r²SCAN predicts that orthorhombic CsPSSe₂ (110) (space group Immm) (17.0-Å-thick slab) has a surface energy of 0.08 J/m². r²SCAN gives the (100) surface of Y4AsTe3 (space group I4/mmm) (9.0 Å film) a surface energy of 0.46 J/m². r²SCAN gives hexagonal HfCuZn (101̄0) (space group P6̄2m) (11.7-Å-thick slab) a surface energy of 2.35 J/m². HISS gives C40 TiSi₂ (112̄0) (3.9-Å-thick slab) (remark: doubtful: it includes the strain energy of another functional's geometry) a surface energy of 1.98 J/m².